With r2SCAN meta-GGA, we obtain for Ni1 Pd2 Zn3 Zr3 (space group P-62m) a mean Bader charge (Zr) of 1.62 e, a mean Bader charge (Ni) of -0.88 e, a mean Bader charge (Pd) of -1.62 e and a mean Bader charge (Zn) of -0.25 e.
Calculations on Dy1 P1 S4 (space group I41/acd) with r2SCAN meta-GGA yield a mean Bader charge (Dy) of 2.01 e, a mean Bader charge (P) of 1.68 e and a mean Bader charge (S) of -0.92 e.
Calculations on BaNbF7 (space group P21/m) with r2SCAN meta-GGA yield a mean Bader charge (Ba) of 1.79 e, a mean Bader charge (Nb) of 3.16 e and a mean Bader charge (F) of -0.71 e.
With r2SCAN meta-GGA, we obtain for Mn2 Ni9 Zn1 (space group P4/mmm) a mean Bader charge (Mn) of 0.69 e, a mean Bader charge (Ni) of -0.19 e and a mean Bader charge (Zn) of 0.31 e.
With r2SCAN meta-GGA, we obtain for gadolinium hexaboride (GdB6) (space group Pm-3m) a mean Bader charge (Gd) of 1.82 e and a mean Bader charge (B) of -0.30 e.
With r2SCAN+rVV10, we obtain for Cs3 Np2 Se6 Th1 (space group C2/m) a mean Bader charge (Cs) of 0.74 e, a mean Bader charge (Th) of 2.15 e, a mean Bader charge (Np) of 1.73 e and a mean Bader charge (Se) of -1.31 e.
With r2SCAN meta-GGA, we obtain for C1 O1 Sc2 (space group R-3m) a mean Bader charge (Sc) of 1.81 e, a mean Bader charge (C) of -2.12 e and a mean Bader charge (O) of -1.49 e.
Calculations on Ce2CoRu (space group Pmmn) with r2SCAN meta-GGA yield a mean Bader charge (Ce) of 0.97 e, a mean Bader charge (Co) of -0.81 e and a mean Bader charge (Ru) of -1.13 e.